formula, space group, system, theory, local magnetic moment on Mo [Bohr magnetons]
W, Im-3m, "solute Mo on the (110) surface, unreconstructed, with the step along [1-11], on the vicinal (5 4 -1) surface with terraces 11.6 Å wide, one Mo per 8.2 Å of step, with Mo in place of a top-layer W atom in the terrace's middle", RPBE on rescaled PBEsol geometries, 0.0